sinoite (disilicon dinitride oxide), vacancy on the Si sublattice, charge state -3, total spin 1/2, approximate point group C1
functional: r²SCAN on HSE06 geometries
net spin magnetization summed over all N sites: 0.96 electrons
net spin magnetization summed over all O sites: 0.01 electrons
net spin magnetization summed over all Si sites: 0.03 electrons

beta-Si3N4 in P63/m, P on Si's site next to a vacancy of N, charge -1, spin 1/2, on the N site with 3 Si at a mean 1.74 Å, about C1 symmetry
functional: DD-PBE0 on HSE06 geometries
remark: this charge is never the stable one
net spin magnetization summed over all N sites: 0.29 electrons
net spin magnetization summed over all P sites: 0.22 electrons
net spin magnetization summed over all Si sites: 0.49 electrons

wurtzite zinc oxide in P6₃mc, substitutional N impurity at the O site neighboring the Zn self-interstitial, charge state +2, total spin 1/2, approximate point group C1
functional: DD-PBE0 on HSE06 geometries
net spin magnetization summed over all N sites: 0.72 electrons
net spin magnetization summed over all O sites: 0.19 electrons
net spin magnetization summed over all Zn sites: 0.09 electrons

silicon-I, substitutional N neighboring substitutional Pt, charge state 0, total spin 1/2, approximate point group C1
functional: r²SCAN on HSE06 geometries
remark: this charge is never the stable one
net spin magnetization summed over all N sites: 0.02 electrons
net spin magnetization summed over all Pt sites: 0.24 electrons
net spin magnetization summed over all Si sites: 0.74 electrons